Calculated properties

DFT-HSE06 run on monoclinic Rb₂NaInCl₄ (P2/m, No. 10) finished: average distance between Cl and its 6 nearest neighbours = 3.199 Å
DFT (LDA) run on rhombohedral Cd₃HgS₂Se₂ (R3m, No. 160) finished: formation energy per atom = -0.50 eV/atom